Calculated properties

crystal, space group, method, density of states within about 0.2 eV of the Fermi energy [states/eV per atom]
NbS2, P63mc, LDA (VWN), 0.557